Sn6As2PSe6 (C2/m, No. 12)
functional: DFT (LDA)
remark: doubtful: it includes the strain energy of another functional's geometry
excess enthalpy over a mechanical mixture of R-3m Sn2PSe2 and R-3m Sn2AsSe2: 1.444 meV per atom